Relaxed structures from a DFT study of these cases:
- a 2-atom Re cluster on bare AlN(10-10)
- a single Re adatom on bare AlN(10-10)
- a 3-atom Re cluster on bare AlN(10-10)
- a 4-atom Re cluster on bare AlN(10-10)
- a 5-atom Re cluster on bare AlN(10-10)
- a 6-atom Re cluster on bare AlN(10-10)

They can include metastable forms and reference structures, such as a clean host or a free molecule. Learned potentials proposed many of the starting structures, and made any amorphous part.

A slab (Al48N48Re4), relaxed in r2SCAN+rVV10 with the first 48 atoms held:
100
Lattice="10.556 0 0 -4.6852 8.7729 0 0 0 27.4" pbc="T T F"
N 8.3 0.931 2
N 0.482 2.393 2
N 3.22 3.856 2
N 5.958 5.318 2
N -1.861 6.78 2
N 0.877 8.242 2
Al 1.306 0.851 2.201
Al 4.044 2.313 2.201
Al 6.782 3.775 2.201
Al -1.037 5.237 2.201
Al 1.701 6.699 2.201
Al 4.439 8.161 2.201
Al 6.656 0.716 2.763
N 3.024 0.928 2.84
Al -1.162 2.178 2.763
N 5.762 2.39 2.84
Al 1.576 3.64 2.763
N -2.057 3.853 2.84
Al 4.313 5.102 2.763
N 0.681 5.315 2.84
Al -3.505 6.564 2.763
N 3.419 6.777 2.84
Al -0.767 8.026 2.763
N -4.399 8.239 2.84
N 6.92 0.221 4.64
N -0.898 1.683 4.64
N 1.84 3.146 4.64
N 4.577 4.608 4.64
N -3.241 6.07 4.64
N -0.503 7.532 4.64
Al -0.01 0.019 4.68
Al 2.728 1.482 4.68
Al 5.466 2.944 4.68
Al -2.352 4.406 4.68
Al 0.386 5.868 4.68
Al 3.124 7.33 4.68
Al 5.277 0.003 5.512
N 1.644 0.218 5.535
Al 8.015 1.465 5.512
N 4.381 1.681 5.535
Al 0.197 2.927 5.512
N 7.119 3.143 5.535
Al 2.935 4.389 5.512
N -0.699 4.605 5.535
Al 5.672 5.852 5.512
N 2.039 6.067 5.535
Al -2.146 7.314 5.512
N 4.776 7.529 5.535
Al 1.37 0.743 7.345
N 8.3 0.956 7.336
Al 4.098 2.2 7.348
N 0.468 2.407 7.296
N 3.214 3.874 7.295
Al -0.981 5.121 7.344
N 5.943 5.332 7.319
Al 1.765 6.591 7.34
N -1.875 6.799 7.328
N 0.872 8.267 7.326
Al 6.844 3.653 7.353
Al 4.498 8.045 7.354
Al 1.542 3.697 8.139
Al 6.654 0.739 8.191
Al -1.155 2.224 8.209
N 5.742 2.394 8.241
N -2.068 3.879 8.229
Al 4.279 5.132 8.181
N 0.657 5.366 8.2
Al 7.031 6.58 8.181
N 3.395 6.806 8.238
Al -0.773 8.043 8.178
N -4.398 8.26 8.233
N 3.021 0.93 8.255
N 1.84 3.142 9.848
N -0.864 1.674 10.031
N 4.605 4.589 9.971
N 7.325 6.024 10.023
N -0.475 7.522 10.033
N 6.926 0.193 10.054
Al 2.705 1.511 10.068
Al 5.521 2.957 10.079
Al -2.299 4.349 10.115
Al 0.435 5.8 10.079
Al 3.119 7.248 10.138
Al 5.818 8.745 10.065
Al 5.224 0.114 10.695
Al 7.988 1.573 10.688
Al 5.6 5.945 10.669
Al -2.165 7.327 10.687
Al 2.927 4.375 10.81
N 1.638 0.111 10.937
Al 0.248 3.019 10.888
N 7.142 3.112 10.877
N -0.669 4.606 10.887
N 2.042 5.987 10.926
N 4.779 7.496 10.871
N 4.401 1.704 10.978
Re 1.404 1.345 12.577
Re 3.318 2.544 12.625
Re 1.523 4.09 13.051
Re 1.287 2.542 14.607

A slab (Al48N48Re4), relaxed in r2SCAN+rVV10 with the first 48 atoms held:
100
Lattice="10.556 0 0 -4.6852 8.7729 0 0 0 27.4" pbc="T T F"
N 8.3 0.931 2
N 0.482 2.393 2
N 3.22 3.856 2
N 5.958 5.318 2
N -1.861 6.78 2
N 0.877 8.242 2
Al 1.306 0.851 2.201
Al 4.044 2.313 2.201
Al 6.782 3.775 2.201
Al -1.037 5.237 2.201
Al 1.701 6.699 2.201
Al 4.439 8.161 2.201
Al 6.656 0.716 2.763
N 3.024 0.928 2.84
Al -1.162 2.178 2.763
N 5.762 2.39 2.84
Al 1.576 3.64 2.763
N -2.057 3.853 2.84
Al 4.313 5.102 2.763
N 0.681 5.315 2.84
Al -3.505 6.564 2.763
N 3.419 6.777 2.84
Al -0.767 8.026 2.763
N -4.399 8.239 2.84
N 6.92 0.221 4.64
N -0.898 1.683 4.64
N 1.84 3.146 4.64
N 4.577 4.608 4.64
N -3.241 6.07 4.64
N -0.503 7.532 4.64
Al -0.01 0.019 4.68
Al 2.728 1.482 4.68
Al 5.466 2.944 4.68
Al -2.352 4.406 4.68
Al 0.386 5.868 4.68
Al 3.124 7.33 4.68
Al 5.277 0.003 5.512
N 1.644 0.218 5.535
Al 8.015 1.465 5.512
N 4.381 1.681 5.535
Al 0.197 2.927 5.512
N 7.119 3.143 5.535
Al 2.935 4.389 5.512
N -0.699 4.605 5.535
Al 5.672 5.852 5.512
N 2.039 6.067 5.535
Al -2.146 7.314 5.512
N 4.776 7.529 5.535
N 8.295 0.957 7.326
Al 4.107 2.205 7.345
N 0.482 2.418 7.336
Al 6.836 3.662 7.348
N 3.206 3.869 7.296
N 5.951 5.336 7.295
Al 1.757 6.583 7.344
N -1.875 6.794 7.319
Al 4.503 8.053 7.341
N 0.863 8.261 7.328
Al 1.365 0.734 7.354
Al -0.975 5.116 7.353
Al 4.28 5.16 8.14
Al 6.65 0.733 8.178
N 3.024 0.949 8.233
Al -1.164 2.201 8.191
Al 1.583 3.687 8.209
N 8.48 3.857 8.241
N 0.669 5.341 8.229
Al 7.016 6.595 8.181
N 3.395 6.829 8.2
Al -0.787 8.042 8.181
N 6.133 8.268 8.238
N 5.759 2.393 8.255
N 4.576 4.606 9.849
N 6.948 0.211 10.033
N 1.874 3.138 10.032
N -3.213 6.052 9.972
N -0.494 7.486 10.022
Al 2.684 1.434 10.064
N 9.664 1.655 10.053
Al 5.441 2.974 10.068
Al -2.297 4.42 10.078
Al 0.439 5.811 10.115
Al 3.172 7.263 10.08
Al 5.857 8.711 10.137
Al 5.259 0.015 10.687
Al 7.963 1.575 10.695
Al 0.169 3.035 10.687
Al -2.219 7.408 10.669
Al 5.664 5.838 10.812
N 1.646 0.186 10.871
N 4.375 1.572 10.935
Al 2.986 4.482 10.892
N -0.676 4.574 10.878
N 2.068 6.069 10.886
N 4.78 7.451 10.925
N 7.14 3.166 10.977
Re 4.143 2.802 12.576
Re 6.058 4.001 12.622
Re 4.266 5.546 13.06
Re 4.031 3.991 14.61

A slab (Al48N48Re4, net moment 2 μB), relaxed in PBEsol with the first 48 atoms held:
100
Lattice="10.556 0 0 -4.6852 8.7729 0 0 0 27.4" pbc="T T F"
N 8.3 0.931 2
N 0.482 2.393 2
N 3.22 3.856 2
N 5.958 5.318 2
N -1.861 6.78 2
N 0.877 8.242 2
Al 1.306 0.851 2.201
Al 4.044 2.313 2.201
Al 6.782 3.775 2.201
Al -1.037 5.237 2.201
Al 1.701 6.699 2.201
Al 4.439 8.161 2.201
Al 6.656 0.716 2.763
N 3.024 0.928 2.84
Al -1.162 2.178 2.763
N 5.762 2.39 2.84
Al 1.576 3.64 2.763
N -2.057 3.853 2.84
Al 4.313 5.102 2.763
N 0.681 5.315 2.84
Al -3.505 6.564 2.763
N 3.419 6.777 2.84
Al -0.767 8.026 2.763
N -4.399 8.239 2.84
N 6.92 0.221 4.64
N -0.898 1.683 4.64
N 1.84 3.146 4.64
N 4.577 4.608 4.64
N -3.241 6.07 4.64
N -0.503 7.532 4.64
Al -0.01 0.019 4.68
Al 2.728 1.482 4.68
Al 5.466 2.944 4.68
Al -2.352 4.406 4.68
Al 0.386 5.868 4.68
Al 3.124 7.33 4.68
Al 5.277 0.003 5.512
N 1.644 0.218 5.535
Al 8.015 1.465 5.512
N 4.381 1.681 5.535
Al 0.197 2.927 5.512
N 7.119 3.143 5.535
Al 2.935 4.389 5.512
N -0.699 4.605 5.535
Al 5.672 5.852 5.512
N 2.039 6.067 5.535
Al -2.146 7.314 5.512
N 4.776 7.529 5.535
Al 1.374 0.749 7.321
N 8.279 0.947 7.315
N 0.481 2.419 7.314
N 5.936 5.331 7.316
N -1.859 6.805 7.316
Al 4.485 8.048 7.321
Al 4.112 2.203 7.353
Al 6.836 3.661 7.35
N 3.202 3.881 7.365
Al -0.972 5.128 7.35
Al 1.754 6.582 7.353
N 0.865 8.271 7.365
Al 6.653 0.771 8.241
N 3.008 0.946 8.229
Al -1.191 2.232 8.16
Al 1.531 3.673 8.241
N -2.075 3.886 8.205
Al 4.325 5.125 8.249
Al -3.507 6.568 8.176
N 3.413 6.8 8.229
Al -0.793 8.03 8.249
N -4.4 8.241 8.159
N 5.742 2.428 8.257
N 0.661 5.352 8.257
Al -0.015 0.031 9.891
N -0.884 1.657 9.9
N -3.22 6.03 9.94
Al 2.803 1.52 10.025
Al 3.049 7.29 10.025
N 6.955 0.227 10.095
N 1.815 3.119 10.095
Al -2.317 4.34 10.078
N 4.628 4.604 10.116
N -0.528 7.487 10.116
Al 5.516 2.901 10.15
Al 0.394 5.803 10.15
Al 5.218 0.1 10.712
Al 2.887 4.492 10.712
N 1.68 0.188 10.768
N 4.781 7.483 10.768
Al 8.091 1.558 10.935
N 4.381 1.656 10.917
Al 0.077 2.916 10.935
N 7.156 3.122 10.915
N -0.702 4.562 10.915
N 2.059 6.054 10.917
Al 5.811 5.827 10.963
Al -2.201 7.184 10.964
Re 1.232 0.315 12.616
Re 4.923 7.927 12.616
Re -0.766 1.434 13.18
Re -3.663 6.862 13.327

A slab (Al48N48Re4, net moment 2 μB), relaxed in rev-vdW-DF2 with the first 48 atoms held:
100
Lattice="10.556 0 0 -4.6852 8.7729 0 0 0 27.4" pbc="T T F"
N 8.3 0.931 2
N 0.482 2.393 2
N 3.22 3.856 2
N 5.958 5.318 2
N -1.861 6.78 2
N 0.877 8.242 2
Al 1.306 0.851 2.201
Al 4.044 2.313 2.201
Al 6.782 3.775 2.201
Al -1.037 5.237 2.201
Al 1.701 6.699 2.201
Al 4.439 8.161 2.201
Al 6.656 0.716 2.763
N 3.024 0.928 2.84
Al -1.162 2.178 2.763
N 5.762 2.39 2.84
Al 1.576 3.64 2.763
N -2.057 3.853 2.84
Al 4.313 5.102 2.763
N 0.681 5.315 2.84
Al -3.505 6.564 2.763
N 3.419 6.777 2.84
Al -0.767 8.026 2.763
N -4.399 8.239 2.84
N 6.92 0.221 4.64
N -0.898 1.683 4.64
N 1.84 3.146 4.64
N 4.577 4.608 4.64
N -3.241 6.07 4.64
N -0.503 7.532 4.64
Al -0.01 0.019 4.68
Al 2.728 1.482 4.68
Al 5.466 2.944 4.68
Al -2.352 4.406 4.68
Al 0.386 5.868 4.68
Al 3.124 7.33 4.68
Al 5.277 0.003 5.512
N 1.644 0.218 5.535
Al 8.015 1.465 5.512
N 4.381 1.681 5.535
Al 0.197 2.927 5.512
N 7.119 3.143 5.535
Al 2.935 4.389 5.512
N -0.699 4.605 5.535
Al 5.672 5.852 5.512
N 2.039 6.067 5.535
Al -2.146 7.314 5.512
N 4.776 7.529 5.535
Al 1.374 0.749 7.327
N 8.279 0.948 7.321
N 0.48 2.42 7.321
N 5.936 5.331 7.322
N -1.86 6.805 7.322
Al 4.485 8.048 7.327
Al 4.112 2.202 7.36
Al 6.837 3.66 7.357
N 3.203 3.881 7.368
Al -0.971 5.127 7.357
Al 1.755 6.581 7.36
N 0.865 8.271 7.368
N 3.006 0.946 8.244
Al -1.19 2.229 8.177
N -2.074 3.885 8.217
Al -3.507 6.568 8.189
N 3.414 6.801 8.244
N -4.401 8.242 8.172
Al 6.653 0.769 8.252
N 5.742 2.427 8.27
Al 1.533 3.672 8.252
Al 4.324 5.125 8.258
N 0.662 5.351 8.27
Al -0.792 8.03 8.258
Al -0.015 0.03 9.908
N -0.883 1.655 9.923
Al 2.798 1.515 10.046
N -3.222 6.035 9.96
Al 3.057 7.291 10.046
N 6.955 0.225 10.111
N 1.817 3.118 10.112
Al -2.319 4.344 10.093
N 4.626 4.605 10.132
N -0.527 7.49 10.131
Al 5.513 2.902 10.169
Al 0.394 5.806 10.169
Al 5.223 0.095 10.749
Al 2.889 4.486 10.749
N 1.673 0.187 10.799
N 4.786 7.487 10.799
N 4.38 1.653 10.937
N 7.156 3.121 10.93
N -0.702 4.562 10.93
N 2.062 6.053 10.937
Al 8.089 1.557 10.962
Al 0.079 2.917 10.962
Al 5.806 5.828 10.985
Al -2.2 7.189 10.986
Re 1.239 0.318 12.668
Re 4.918 7.922 12.668
Re -0.773 1.445 13.231
Re -3.654 6.845 13.368

A slab (Al48N48Re4), relaxed in PBEsol with the first 48 atoms held:
100
Lattice="10.556 0 0 -4.6852 8.7729 0 0 0 27.4" pbc="T T F"
N 8.3 0.931 2
N 0.482 2.393 2
N 3.22 3.856 2
N 5.958 5.318 2
N -1.861 6.78 2
N 0.877 8.242 2
Al 1.306 0.851 2.201
Al 4.044 2.313 2.201
Al 6.782 3.775 2.201
Al -1.037 5.237 2.201
Al 1.701 6.699 2.201
Al 4.439 8.161 2.201
Al 6.656 0.716 2.763
N 3.024 0.928 2.84
Al -1.162 2.178 2.763
N 5.762 2.39 2.84
Al 1.576 3.64 2.763
N -2.057 3.853 2.84
Al 4.313 5.102 2.763
N 0.681 5.315 2.84
Al -3.505 6.564 2.763
N 3.419 6.777 2.84
Al -0.767 8.026 2.763
N -4.399 8.239 2.84
N 6.92 0.221 4.64
N -0.898 1.683 4.64
N 1.84 3.146 4.64
N 4.577 4.608 4.64
N -3.241 6.07 4.64
N -0.503 7.532 4.64
Al -0.01 0.019 4.68
Al 2.728 1.482 4.68
Al 5.466 2.944 4.68
Al -2.352 4.406 4.68
Al 0.386 5.868 4.68
Al 3.124 7.33 4.68
Al 5.277 0.003 5.512
N 1.644 0.218 5.535
Al 8.015 1.465 5.512
N 4.381 1.681 5.535
Al 0.197 2.927 5.512
N 7.119 3.143 5.535
Al 2.935 4.389 5.512
N -0.699 4.605 5.535
Al 5.672 5.852 5.512
N 2.039 6.067 5.535
Al -2.146 7.314 5.512
N 4.776 7.529 5.535
N 8.299 0.956 7.339
N 0.468 2.406 7.298
N 3.216 3.874 7.297
Al -0.983 5.121 7.348
N 5.943 5.332 7.323
Al 1.765 6.592 7.345
N -1.877 6.801 7.332
N 0.871 8.27 7.33
Al 1.373 0.741 7.354
Al 4.098 2.195 7.358
Al 6.844 3.651 7.362
Al 4.5 8.043 7.362
Al 1.543 3.698 8.138
Al 6.655 0.737 8.205
Al -1.156 2.222 8.216
N -2.067 3.881 8.247
Al 4.28 5.131 8.19
N 0.656 5.368 8.21
Al 7.032 6.577 8.195
Al -0.773 8.043 8.191
N 3.02 0.931 8.278
N 5.741 2.394 8.259
N 3.393 6.807 8.254
N -4.397 8.26 8.251
N 1.839 3.147 9.849
N -0.863 1.674 10.038
N 4.607 4.588 9.982
N 7.326 6.019 10.037
N -0.473 7.519 10.045
N 6.926 0.19 10.068
Al 2.702 1.511 10.104
Al 5.524 2.954 10.103
Al -2.295 4.345 10.137
Al 0.438 5.8 10.089
Al 5.821 8.74 10.088
Al 3.116 7.244 10.156
Al 5.221 0.116 10.716
Al 7.989 1.571 10.706
Al 5.598 5.947 10.688
Al -2.161 7.321 10.712
Al 2.929 4.375 10.822
Al 0.246 3.015 10.884
N 7.145 3.115 10.915
N -0.665 4.617 10.932
N 4.771 7.501 10.906
N 1.634 0.104 10.988
N 4.405 1.709 11.028
N 2.034 5.99 10.967
Re 1.389 1.379 12.582
Re 3.286 2.55 12.619
Re 1.45 4.133 12.997
Re 1.246 2.638 14.592

A slab (Al48N48Re4), relaxed in rev-vdW-DF2 with the first 48 atoms held:
100
Lattice="10.556 0 0 -4.6852 8.7729 0 0 0 27.4" pbc="T T F"
N 8.3 0.931 2
N 0.482 2.393 2
N 3.22 3.856 2
N 5.958 5.318 2
N -1.861 6.78 2
N 0.877 8.242 2
Al 1.306 0.851 2.201
Al 4.044 2.313 2.201
Al 6.782 3.775 2.201
Al -1.037 5.237 2.201
Al 1.701 6.699 2.201
Al 4.439 8.161 2.201
Al 6.656 0.716 2.763
N 3.024 0.928 2.84
Al -1.162 2.178 2.763
N 5.762 2.39 2.84
Al 1.576 3.64 2.763
N -2.057 3.853 2.84
Al 4.313 5.102 2.763
N 0.681 5.315 2.84
Al -3.505 6.564 2.763
N 3.419 6.777 2.84
Al -0.767 8.026 2.763
N -4.399 8.239 2.84
N 6.92 0.221 4.64
N -0.898 1.683 4.64
N 1.84 3.146 4.64
N 4.577 4.608 4.64
N -3.241 6.07 4.64
N -0.503 7.532 4.64
Al -0.01 0.019 4.68
Al 2.728 1.482 4.68
Al 5.466 2.944 4.68
Al -2.352 4.406 4.68
Al 0.386 5.868 4.68
Al 3.124 7.33 4.68
Al 5.277 0.003 5.512
N 1.644 0.218 5.535
Al 8.015 1.465 5.512
N 4.381 1.681 5.535
Al 0.197 2.927 5.512
N 7.119 3.143 5.535
Al 2.935 4.389 5.512
N -0.699 4.605 5.535
Al 5.672 5.852 5.512
N 2.039 6.067 5.535
Al -2.146 7.314 5.512
N 4.776 7.529 5.535
N 8.299 0.957 7.346
N 0.468 2.408 7.306
N 3.214 3.875 7.306
N 5.942 5.333 7.33
N -1.876 6.8 7.337
N 0.871 8.269 7.335
Al 1.371 0.741 7.358
Al 4.099 2.197 7.361
Al 6.844 3.652 7.367
Al -0.981 5.12 7.355
Al 1.766 6.59 7.352
Al 4.5 8.043 7.367
Al 6.654 0.737 8.217
Al -1.155 2.221 8.231
Al 1.545 3.694 8.162
Al 4.28 5.131 8.207
N 0.657 5.366 8.224
Al 7.033 6.578 8.207
Al -0.773 8.042 8.203
N 3.02 0.932 8.28
N 5.741 2.396 8.269
N -2.069 3.88 8.257
N 3.394 6.808 8.264
N -4.398 8.261 8.26
N 1.841 3.143 9.883
N 4.602 4.587 10.007
N 6.927 0.193 10.084
Al 2.706 1.504 10.105
N -0.86 1.675 10.061
Al 5.522 2.952 10.117
Al 0.436 5.802 10.108
N 7.324 6.021 10.055
N -0.475 7.52 10.061
Al 5.824 8.741 10.101
Al -2.299 4.347 10.152
Al 3.12 7.249 10.171
Al 7.993 1.567 10.744
Al 5.601 5.939 10.727
Al 5.229 0.102 10.755
Al -2.158 7.314 10.752
Al 0.248 3.016 10.927
N 7.142 3.113 10.932
Al 2.925 4.377 10.864
N -0.669 4.614 10.941
N 4.777 7.5 10.923
N 1.64 0.11 10.995
N 4.401 1.703 11.034
N 2.037 5.996 10.973
Re 1.401 1.356 12.63
Re 3.308 2.533 12.673
Re 1.473 4.112 13.102
Re 1.257 2.587 14.68

A slab (Al48N48Re5, net moment 1 μB), relaxed in r2SCAN+rVV10 with the first 48 atoms held:
101
Lattice="10.556 0 0 -4.6852 8.7729 0 0 0 27.4" pbc="T T F"
N 8.3 0.931 2
N 0.482 2.393 2
N 3.22 3.856 2
N 5.958 5.318 2
N -1.861 6.78 2
N 0.877 8.242 2
Al 1.306 0.851 2.201
Al 4.044 2.313 2.201
Al 6.782 3.775 2.201
Al -1.037 5.237 2.201
Al 1.701 6.699 2.201
Al 4.439 8.161 2.201
Al 6.656 0.716 2.763
N 3.024 0.928 2.84
Al -1.162 2.178 2.763
N 5.762 2.39 2.84
Al 1.576 3.64 2.763
N -2.057 3.853 2.84
Al 4.313 5.102 2.763
N 0.681 5.315 2.84
Al -3.505 6.564 2.763
N 3.419 6.777 2.84
Al -0.767 8.026 2.763
N -4.399 8.239 2.84
N 6.92 0.221 4.64
N -0.898 1.683 4.64
N 1.84 3.146 4.64
N 4.577 4.608 4.64
N -3.241 6.07 4.64
N -0.503 7.532 4.64
Al -0.01 0.019 4.68
Al 2.728 1.482 4.68
Al 5.466 2.944 4.68
Al -2.352 4.406 4.68
Al 0.386 5.868 4.68
Al 3.124 7.33 4.68
Al 5.277 0.003 5.512
N 1.644 0.218 5.535
Al 8.015 1.465 5.512
N 4.381 1.681 5.535
Al 0.197 2.927 5.512
N 7.119 3.143 5.535
Al 2.935 4.389 5.512
N -0.699 4.605 5.535
Al 5.672 5.852 5.512
N 2.039 6.067 5.535
Al -2.146 7.314 5.512
N 4.776 7.529 5.535
Al 1.363 0.74 7.343
N 8.275 0.935 7.312
N 0.478 2.418 7.31
Al 6.821 3.668 7.32
Al -0.972 5.128 7.312
N 5.922 5.335 7.323
Al 1.775 6.606 7.329
N -1.863 6.798 7.311
Al 4.494 8.042 7.349
Al 4.106 2.2 7.352
N 3.22 3.884 7.35
N 0.87 8.278 7.355
N 8.486 3.852 8.148
Al 6.664 0.756 8.243
N 3.007 0.96 8.217
Al 9.383 2.183 8.162
Al 1.568 3.645 8.22
N 0.694 5.341 8.172
Al 7.023 6.612 8.163
Al -0.811 8.068 8.208
N 6.137 8.261 8.195
N 5.759 2.428 8.251
Al 4.299 5.137 8.263
N 3.387 6.805 8.282
N 9.664 1.619 9.913
Al 8.195 4.411 9.895
Al 0.403 5.901 9.918
N 7.321 6.037 9.904
N 1.835 3.091 10.04
N -0.504 7.521 10.039
N 6.969 0.23 10.13
Al 2.734 1.405 10.097
Al 5.428 2.92 10.073
N 4.577 4.611 10.138
Al 3.208 7.34 10.123
Al -4.655 8.724 10.07
N -0.635 4.55 10.585
Al 5.213 0.123 10.702
N 1.656 0.162 10.856
N 4.383 1.676 10.88
Al 0.161 2.807 10.854
N 7.138 3.135 10.85
Al 2.896 4.319 10.902
Al 5.745 5.936 10.903
N 2.004 6.055 10.938
Al -2.241 7.291 10.937
N 4.822 7.49 10.915
Al 8.147 1.502 10.957
Re -0.623 4.796 12.527
Re 7.584 3.66 12.685
Re 1.521 5.712 12.762
Re -2.652 5.918 13.231
Re -1.066 2.519 13.269

A slab (Al48N48Re5, net moment 1 μB), relaxed in r2SCAN+rVV10 with the first 48 atoms held:
101
Lattice="10.556 0 0 -4.6852 8.7729 0 0 0 27.4" pbc="T T F"
N 8.3 0.931 2
N 0.482 2.393 2
N 3.22 3.856 2
N 5.958 5.318 2
N -1.861 6.78 2
N 0.877 8.242 2
Al 1.306 0.851 2.201
Al 4.044 2.313 2.201
Al 6.782 3.775 2.201
Al -1.037 5.237 2.201
Al 1.701 6.699 2.201
Al 4.439 8.161 2.201
Al 6.656 0.716 2.763
N 3.024 0.928 2.84
Al -1.162 2.178 2.763
N 5.762 2.39 2.84
Al 1.576 3.64 2.763
N -2.057 3.853 2.84
Al 4.313 5.102 2.763
N 0.681 5.315 2.84
Al -3.505 6.564 2.763
N 3.419 6.777 2.84
Al -0.767 8.026 2.763
N -4.399 8.239 2.84
N 6.92 0.221 4.64
N -0.898 1.683 4.64
N 1.84 3.146 4.64
N 4.577 4.608 4.64
N -3.241 6.07 4.64
N -0.503 7.532 4.64
Al -0.01 0.019 4.68
Al 2.728 1.482 4.68
Al 5.466 2.944 4.68
Al -2.352 4.406 4.68
Al 0.386 5.868 4.68
Al 3.124 7.33 4.68
Al 5.277 0.003 5.512
N 1.644 0.218 5.535
Al 8.015 1.465 5.512
N 4.381 1.681 5.535
Al 0.197 2.927 5.512
N 7.119 3.143 5.535
Al 2.935 4.389 5.512
N -0.699 4.605 5.535
Al 5.672 5.852 5.512
N 2.039 6.067 5.535
Al -2.146 7.314 5.512
N 4.776 7.529 5.535
Al 1.362 0.738 7.346
N 8.277 0.95 7.342
Al 4.106 2.203 7.346
N 0.465 2.41 7.32
Al 6.832 3.656 7.348
N 3.215 3.878 7.32
Al -0.988 5.125 7.321
N 5.955 5.346 7.342
Al 1.767 6.596 7.321
N -1.874 6.797 7.31
Al 4.509 8.054 7.348
N 0.87 8.262 7.309
Al 6.609 0.744 8.219
N 3.006 0.96 8.204
Al -1.171 2.199 8.205
N 5.738 2.418 8.246
Al 1.57 3.651 8.183
N -2.067 3.877 8.216
Al 4.3 5.121 8.206
N 0.679 5.318 8.171
Al -3.502 6.618 8.219
N 3.405 6.798 8.216
Al -0.793 8.075 8.167
N -4.409 8.274 8.246
Al 0.377 5.884 9.912
N -0.494 7.514 9.908
N 9.669 1.648 10.039
N 1.862 3.105 9.98
Al 8.136 4.377 10.02
N 4.6 4.579 10.04
Al 3.185 7.371 10.02
N 6.891 0.2 10.058
Al 2.77 1.403 10.064
Al 5.476 2.877 10.139
N -3.207 6.081 10.058
Al -4.645 8.747 10.139
Al 7.951 1.56 10.68
Al 5.63 5.958 10.681
Al 0.205 2.915 10.837
Al 2.94 4.376 10.838
N -0.707 4.571 10.763
N 2.071 6.056 10.765
N 1.691 0.193 10.922
N 4.377 1.627 10.923
N 7.144 3.123 10.884
Al -2.073 7.367 10.947
N 4.779 7.498 10.883
Al 0.507 8.745 10.947
Re -0.55 4.992 12.683
Re 1.631 6.157 12.684
Re 1.868 3.09 12.759
Re -0.352 7.244 13.175
Re 1.139 4.453 14.355

A slab (Al48N48Re5, net moment 3 μB), relaxed in r2SCAN+rVV10 with the first 48 atoms held:
101
Lattice="10.556 0 0 -4.6852 8.7729 0 0 0 27.4" pbc="T T F"
N 8.3 0.931 2
N 0.482 2.393 2
N 3.22 3.856 2
N 5.958 5.318 2
N -1.861 6.78 2
N 0.877 8.242 2
Al 1.306 0.851 2.201
Al 4.044 2.313 2.201
Al 6.782 3.775 2.201
Al -1.037 5.237 2.201
Al 1.701 6.699 2.201
Al 4.439 8.161 2.201
Al 6.656 0.716 2.763
N 3.024 0.928 2.84
Al -1.162 2.178 2.763
N 5.762 2.39 2.84
Al 1.576 3.64 2.763
N -2.057 3.853 2.84
Al 4.313 5.102 2.763
N 0.681 5.315 2.84
Al -3.505 6.564 2.763
N 3.419 6.777 2.84
Al -0.767 8.026 2.763
N -4.399 8.239 2.84
N 6.92 0.221 4.64
N -0.898 1.683 4.64
N 1.84 3.146 4.64
N 4.577 4.608 4.64
N -3.241 6.07 4.64
N -0.503 7.532 4.64
Al -0.01 0.019 4.68
Al 2.728 1.482 4.68
Al 5.466 2.944 4.68
Al -2.352 4.406 4.68
Al 0.386 5.868 4.68
Al 3.124 7.33 4.68
Al 5.277 0.003 5.512
N 1.644 0.218 5.535
Al 8.015 1.465 5.512
N 4.381 1.681 5.535
Al 0.197 2.927 5.512
N 7.119 3.143 5.535
Al 2.935 4.389 5.512
N -0.699 4.605 5.535
Al 5.672 5.852 5.512
N 2.039 6.067 5.535
Al -2.146 7.314 5.512
N 4.776 7.529 5.535
Al 1.363 0.744 7.341
N 8.285 0.945 7.305
N 0.478 2.415 7.306
Al 6.824 3.662 7.317
N 3.205 3.877 7.343
Al -0.968 5.138 7.318
N 5.942 5.338 7.317
Al 1.77 6.594 7.343
N -1.87 6.805 7.321
Al 4.497 8.055 7.337
Al 4.095 2.193 7.352
N 0.867 8.271 7.351
N 8.485 3.873 8.142
Al 6.673 0.75 8.233
Al 9.379 2.2 8.167
N 5.752 2.41 8.221
Al 1.545 3.65 8.222
Al 4.309 5.141 8.216
N 0.674 5.34 8.209
Al 7.029 6.598 8.195
N 3.418 6.815 8.242
Al -0.8 8.057 8.218
N -4.409 8.256 8.216
N 2.99 0.95 8.257
N -0.87 1.634 9.898
Al -2.357 4.424 9.892
Al 5.42 2.899 10.035
N 4.581 4.59 10.031
Al 0.44 5.888 10.022
N 7.306 6.077 9.973
Al 5.881 8.741 10.023
N 6.983 0.224 10.085
Al 2.751 1.445 10.118
N 1.818 3.098 10.07
Al 3.127 7.284 10.085
N -0.508 7.53 10.051
Al 5.252 0.11 10.697
N 7.147 3.117 10.749
Al 2.868 4.475 10.688
N -0.685 4.585 10.703
N 4.399 1.654 10.888
Al 0.119 2.874 10.913
N 2.046 6.039 10.872
N 1.648 0.168 11.006
Al 8.156 1.49 11.007
Al 5.75 5.737 11.035
Al -2.149 7.231 10.974
N 4.815 7.424 10.956
Re 7.216 3.886 12.542
Re -1.306 4.746 12.581
Re 4.694 8.449 12.668
Re 0.706 0.731 12.809
Re -1.085 2.371 13.207
